Calculated properties

[r²SCAN] Sn3Si4C3 (space group P1), Ge_C center (site 3 of 3), on 1 of 9 sublattice sites: lattice constant a = 3.447 Å, lattice constant b = 5.118 Å, lattice constant c = 10.30 Å, mean distance from the doped site to its 2 nearest neighbours = 2.355 Å, change in volume per atom = 5.553 %